Simulation summary

| compound | space group | system | functional | work function Φ [eV] | experiment |
|---|---|---|---|---|---|
| CoNi6 | C2/m | (100) surface, 14.9 Å film | DFT (PBEsol) | 4.81 | - |
| B20 CoSi | P213 | (001) surface, 8.8 Å film | DFT (PBE) | 4.51 | CoSi (P213): work function 4.87 eV (polycrystal) |
| AlCoFe2(110) slab | P4/mmm, #123 | 5.7 Å film | DFT (PBE) | 4.43 | - |
| fluorite-type NiSi2(110) slab | - | 7.7 Å film | revPBE | 4.42 | NiSi2 (Fm-3m): work function 5.03 eV |